{"formula": "pristine α-Al₂O₃(0001)", "case": "Al atom (bonded to C and 2 Cl, and to 3 O of the surface) of intact adsorbed AlMeCl2, θ = 0.73 nm⁻²", "xc": "r2SCAN ΔSCF on r2SCAN+rVV10 geometries", "remark": "its lab check passed, but had no case like this", "core-level Al 2p3/2 binding-energy shift (relative to the substrate's own line) [eV]": 1.65, "initial-state part of the Al 2p3/2 shift (relative to the substrate's own line) [eV]": 1.69, "final-state (screening) part of the Al 2p3/2 shift (relative to the substrate's own line) [eV]": -0.04}